Simulation summary

compound & space group & theory & NN Ca–O separation [Å] & NN La–O separation [Å] & NN La–Sn separation [Å] \\
\hline
CaLa2SnO & P4/mmm & r2SCAN+rVV10 & 2.39 & 2.54 & 3.49 \\